Simulation summary

Ni<sub>2</sub>Mg<sub>3</sub>Gd<sub>2</sub> (space group Cmmm) by r²SCAN → volume 21.8 Å^3/atom
VAgBaS<sub>4</sub> (space group P2<sub>1</sub>/m) by r2SCAN+rVV10 → volume 23.6 Å^3/atom
CuYGe<sub>2</sub> (space group P2<sub>1</sub>/m) by r²SCAN → volume 18.5 Å^3/atom
AgNi<sub>4</sub>Sc (space group F-43m) by r²SCAN → volume 12.9 Å^3/atom
ZnTi<sub>6</sub>Sb (space group P-6m2) by r²SCAN → volume 16.9 Å^3/atom
Co<sub>2</sub>FeMnP<sub>2</sub> (space group Pmc2<sub>1</sub>) by r²SCAN → volume 11.1 Å^3/atom
GaBi (space group Fm-3m) by r2SCAN+rVV10 → volume 25.6 Å^3/atom
PuLu<sub>2</sub>O<sub>6</sub> (space group Immm) by r²SCAN → volume 12.0 Å^3/atom
Na<sub>2</sub>GeTeS<sub>4</sub> (space group I-4) by r²SCAN → volume 23.4 Å^3/atom
GaCuMg<sub>14</sub> (space group P-6m2) by r²SCAN → volume 20.9 Å^3/atom
TiCaSb (space group P4/nmm) by r²SCAN → volume 24.9 Å^3/atom
FeAg<sub>2</sub>Rb<sub>3</sub>F<sub>9</sub> (space group P-3m1) by r2SCAN+U → volume 16.3 Å^3/atom
Ca2AuSi2 (space group C2/m) by r²SCAN → volume 22.3 Å^3/atom
NpCrHgO<sub>6</sub> (space group C2/c) by r²SCAN → volume 13.7 Å^3/atom
NaKSb<sub>2</sub>O<sub>4</sub> (space group C2) by r²SCAN → volume 18.2 Å^3/atom
NaTlZrCl6 (space group P-31c) by r2SCAN+rVV10 → volume 29.6 Å^3/atom
UBaKO<sub>4</sub> (space group I4mm) by r2SCAN+U → volume 18.3 Å^3/atom
Ga<sub>2</sub>Ca<sub>3</sub>Sr<sub>2</sub> (space group C2/m) by r²SCAN → volume 35.7 Å^3/atom
PuBiCaO<sub>6</sub> (space group P-31c) by r2SCAN+U → volume 15.2 Å^3/atom
La2ZnIn3 (space group Cm) by r²SCAN → volume 26.9 Å^3/atom
Ca<sub>3</sub>GeAs<sub>4</sub> (space group Pnma) by r2SCAN+rVV10 → volume 24.4 Å^3/atom
Sc3Zr2Si3 (space group P63/mcm) by r²SCAN → volume 19.6 Å^3/atom
VLuF<sub>7</sub> (space group P2<sub>1</sub>/m) by r2SCAN+U → volume 13.8 Å^3/atom
Sr2HgSb2 (space group Cmc21) by r2SCAN+rVV10 → volume 33.1 Å^3/atom